At the r2SCAN+rVV10 level, a shorted capacitor of polar (Pca21) HfO2 (001) between Ti-ended TiN(111) electrodes (8 cation planes thick, rock-salt TiN strained to fit the film, abrupt single-domain model, polarization counted from cubic fluorite, with 1/2 O removed and 1/2 F added for each outermost cation at its top interface, polarized away from the top interface, at the interface that the polarization points away from) (remark: not checked against measurements) shows a maximum protrusion of film oxygen beyond the film's outermost cations of 1.65 Å.

At the r2SCAN+rVV10 level, an unsupported (100) nanosheet comprising 6 cationic layers of orthorhombic Pca21-HfO2 (polar axis along c, 2 HF adsorbed on each surface per 25 Å² cell) (remark: not checked against measurements; the bare film is only metastable; sensitive to the arrangement of H) shows a change in ionization potential relative to the bare film (from the bulk VBM, averaged over both surfaces) of -0.45 eV.

According to DFT-PBEsol, the band of the Al-O stretch of OH bonded to two Al (mixed with the bend of OH bonded to two Al; the lower in wavenumber of 2 such; one mode per cell) at the reacting site after the step O-H* + Hf(MeCp)2Me(OMe) → O-Hf(MeCp)2(OMe)* + CH4 on surface-hydroxylated α-Al2O3(0001) with bridge-bonded OH at an areal density of 15.3 nm⁻² (cell covering 1.4 square nanometres) (remark: not checked against measurements; the product may have lower forms; less sure, as it couples to atoms that were held; rough, from few k-points) has an IR intensity per cell summed over both in-plane directions of 170 km/mol.

According to PBE0-D3(BJ)//ωB97X-D3(BJ), the gas-phase reaction e⁻ + Nb(t-C4H9)F4 → NbF4⁻ + t-C4H9⁺ + e⁻ (remark: not checked against measurements) has a thermodynamic threshold energy at 0 K of 7.27 eV.

According to DFT-HSE06, the Ge_{Al}–Hf_{Al} center in w-AlN (charge -1, spin 1/2, about Cs symmetry, nucleus: Al with 4 N at 1.87 to 1.90 Å, 3.01 Å from the atom with the most spin, mean of 2 alike) (remark: the isotropic part lacks core polarization) has a ²⁷Al Fermi contact coupling A_iso of 4.68 MHz and a ²⁷Al dipolar hyperfine coupling b (A_∥ = a_iso + 2b) of 1.22 MHz.

According to HISS, the point defect Zn_{Ti} in rutile TiO2 (spin-polarized, total moment 0 μB at charge state 0 and 1 μB at charge state -1, not the lowest-energy structure but a metastable one at charge state -1) (remark: one charge is never the lowest (negative U); depends on the cell's size; the host also self-traps holes; such values missed their lab check) has a full width at half maximum of the emission band at 0 K for hole capture at charge -1 of 0.66 eV.

According to DD-PBE0 on HSE06 geometries, Al on In's site next to Mo on In's site in bixbyite In2O3 in Ia-3 (charge +2, spin 1/2, on the In site with 6 O at a mean 2.18 Å and the In site with 6 O at a mean 2.19 Å, about C1 symmetry) has a spin population summed over all Al atoms of 0.00 electrons, a spin population summed over all In atoms of 0.03 electrons, a spin population summed over all Mo atoms of 0.82 electrons and a spin population summed over all O atoms of 0.15 electrons.

At the RPBE level, the Al_{Ge}–Li_{i} center in diamond-cubic Ge (at the measured lattice, charge 0, C3v symmetry, local vibrational mode: the highest of 4, shared by the defect's Al and Li) shows a harmonic vibrational frequency (64-site supercell, single k-point) of 452 cm^-1.

At the RPBE//rev-vdW-DF2 level, c-[CCCHCHCHCH]* → CCHCHCHCHC* on Pt(111) (remark: not checked against measurements) shows a Δ_rE for separately adsorbed species of -0.07 eV.

According to DFT-r2SCAN, an unsupported 2.93-nm-thick nanosheet with (001) faces, made of TaAs in No. 109 (asymmetrically terminated, 20 atomic layers with Ta topmost, temperature 300 K, transport axis: in-plane <100> with the smaller conductance, atomic-sphere-projected) (remark: magnetic here, unlike the bulk, perhaps spuriously) has a relative contribution of atomic layer 7 from the top (tantalum) to the ballistic conductance of 5.1 %, a relative contribution of atomic layer 8 from the top (arsenic) to the ballistic conductance of 0.7 %, a relative contribution of atomic layer 9 from the top (tantalum) to the ballistic conductance of 3.8 %, a relative contribution of atomic layer 10 from the top (arsenic) to the ballistic conductance of 0.7 %, a relative contribution of atomic layer 11 from the top (tantalum) to the ballistic conductance of 4.4 % and a relative contribution of atomic layer 12 from the top (arsenic) to the ballistic conductance of 0.7 %.

According to r2SCAN+rVV10, the reaction 1/2 S2(g) → S(surface) on S-covered TiN(100) at a coverage of 8.4 S atoms/nm², starting from the clean surface (simulation cell with a 0.71 nm² cross-section parallel to the surface) (remark: not checked against measurements; a rebuilt layer, which a real surface needn't reach; the slab may be too thin) has an average reaction energy from zero to this coverage of -1.41 eV and an average ΔE of reaction over the coverage range from 5.6 per nm² to the present coverage of -1.23 eV.

According to r2SCAN+rVV10, a 4-atom niobium nucleus on the clean GaAs(110) surface (unreacted with the surface) (remark: this method missed its lab check; a much lower form counts as reacted only by a slightly stretched bond; a larger cell may hold a lower, longer shape; rests on an intact structure that is metastable against reacting with the surface; the flat form isn't level) has a relative energy of the upright or heaped isomer with respect to the flat-lying isomer of 0.33 eV.

According to r2SCAN on r2SCAN+rVV10 geometries, an unsupported (111) nanosheet comprising 6 cationic layers of orthorhombic Pca21-ZrO2 (polar axis c, with 1 × (OH⁻ added on the positive face and H⁺ added on the negative face), doped with 1 Al for Zr and 1 interstitial H per 46 Å² cell, dopants in the middle layers) (remark: not checked against measurements; sensitive to the arrangement of H; its sign can depend on which middle layer the dopants took) has a change in vacuum-level offset upon doping (positive-polarization face minus negative-polarization face) of -0.16 eV.

At the DFT-r2SCAN level, the point defect P_{i} in Pd in No. 225 (ground-state configuration, P adjacent to 6 Pd) (remark: run without spin, though r2SCAN would give the crystal moments) shows a q_Bader(P) of 0.70 e and a P Bader volume of 9.1 Å3.

At the r2SCAN on HSE06 geometries level, the point defect Y_{Zr} in ordered Hf0.5Zr0.5O2 in No. 7 (polar orthorhombic phase, Hf and Zr in alternate (001) planes, charge 0, spin 1/2, about C1 symmetry, nucleus: O with 2 Hf at 2.11 to 2.16 Å, 1 Y at 2.38 Å and 1 O at 2.39 Å, with the most spin) (remark: a lower, rearranged state exists) shows a nuclear quadrupole coupling constant of ¹⁷O of -9.26 MHz and a Voronoi atomic spin population ρ of 0.565 electrons.

At the ωB97X-D3(BJ) level, gaseous AsCl2(OiPr)⁺ (doublet, cation of: dichloro(isopropoxy)arsine) (remark: the ion is at best metastable) shows a center-to-ligand d_min(As–Cl) of 2.077 Å, a largest As–Cl separation between centre and ligand of 2.094 Å, an arsenic–oxygen distance of 1.697 Å, a Cl–As–Cl interatomic angle of 109 °, a θ_min(Cl–As–O) of 105 ° and a largest ∠Cl–As–O of 110 °.

At the RPBE//r2SCAN+rVV10 level, the reaction AlI2* + F* + SiI4(g) → AlI3* + SiFI3(g) at a top Al atom (originally bonded to 6 F) on alpha-AlF3 (01-12), 6-fold coordinated site (simulation cell with a 1.92 nm² cross-section parallel to the surface) (remark: not checked against measurements; a state may be metastable) shows a ΔE of ligand uptake of 1.06 eV.

At the ωB97X-D3(BJ) level, the transition state of the gas-phase protolysis MoO2(acac)2 + N2H4 → MoO2(NH2NH)(acac) + Hacac (singlet path; Hacac: acetylacetone (enol), acac: acetylacetonate) shows an absolute frequency of the imaginary mode of 50 cm^-1 and a Hirshfeld fragment charge (first reactant) of -0.02 e.

According to harmonic transition-state theory on optB88-vdW//rev-vdW-DF2, HCHO(ads) → CH2(ads) + O(ads) on chd-precovered (1.9 nm⁻²) Ru(0001) (1.59 nm² cell, chd: 1,3-cyclohexadiene) (remark: the same calculation in rev-vdW-DF2 missed its lab check on clean surfaces' barriers; any barrier to entering the layer is left out) has a log10 of the reactive sticking probability at 300 °C, assuming no blocking by the layer of -0.1.

According to ωB97X-D3(BJ), the product complex (PC) for the ligand exchange PtF6(g) + SiCl4(g) → PtClF5(g) + SiCl3F(g) (triplet state) has a Si–F separation for the bond created by the reaction of 1.57 Å and a Si–F Mayer BO (bond made in the reaction) of 1.22.

According to DFT-HSE06, the N_{O}–N_{O} center in HfSiO4 in No. 141 (charge -1, spin 1/2, about C1 symmetry, nucleus: Hf with 7 O at 2.10 to 2.34 Å and 1 N at 2.19 Å, 4.74 Å from the atom with the most spin) (remark: this charge is never the stable one; the isotropic part lacks core polarization) has an A_iso(¹⁷⁷Hf) of 17.0 MHz and an axial part (A∥ − A_iso)/2 of the ¹⁷⁷Hf hyperfine tensor of 1.91 MHz.

According to rev-vdW-DF2, Co_6 on α-cristobalite SiO2(101) with 4.9 Cl/nm² (lowest-lying isomer found, unreacted with the support) (remark: the same calculation in r2SCAN+rVV10 missed its lab check; rests on an intact structure that is metastable against reacting with the surface) has an energy per atom relative to the bulk metal of 2.27 eV, an average energy per atom needed to remove all atoms of the cluster from the surface to vacuum as free atoms of 2.90 eV, an energy required to break up into separate 4- and 2-atom clusters on the surface of 4.64 eV and an energy required to break up into separate 3- and 3-atom clusters on the surface of 4.84 eV.

At the rev-vdW-DF2 level, Zn_4 cluster on graphene (lowest-lying isomer found, unreacted with the support) (remark: the same calculation in r2SCAN+rVV10 missed its lab check) shows an average adatom–adatom binding energy per atom of the cluster, isolated-adatom reference (positive = attractive) of 0.14 eV, a ΔE for detaching one adatom to infinite separation on the surface of 0.37 eV, an energy per atom relative to the bulk metal of 0.84 eV, an average energy per atom needed to remove all atoms of the cluster from the surface to vacuum as free atoms of 0.27 eV and an energy required to break up into separate 2- and 2-atom clusters on the surface of 0.50 eV.

At the r2SCAN+rVV10 level, S/Al(100) with 12.6 S atoms nm⁻² adsorbed on the originally clean surface (simulation cell with a 1.27 nm² cross-section parallel to the surface) (remark: a rebuilt layer, which a real surface needn't reach; from a provisional projection) shows a pre-modification mean ICOHP of intact back bonds to Al for lifted surface Al coordinated by 4 added S of -2.58 eV and a post-modification mean ICOHP of intact back-bonds to Al, for lifted surface Al bonded to 4 added S of -0.66 eV.